{"formula": "V3Si2", "sg": "P4/mbm", "xc": "PET-MAD-S 1.6 (machine-learned potential)", "bulk modulus [GPa]": 177}
{"formula": "elpasolite K2NaCrF6(110) surface", "case": "8.8 Å thick layer", "xc": "r2SCAN+rVV10", "computed band gap [eV]": 3.03}
{"formula": "Ba2Bi2Se5", "sg": "P-3m1", "case": "neutral bismuth antisite on the selenium site (next to 6 Ba), periodic cell with 36 atoms", "xc": "DFT (LDA)", "net spin moment of the cell [μB]": 0.919}
{"formula": "K3H2F(100) surface", "sg": "Immm", "case": "3.9 Å thick layer", "xc": "DFT-PBEsol", "electron affinity [eV]": 0.64}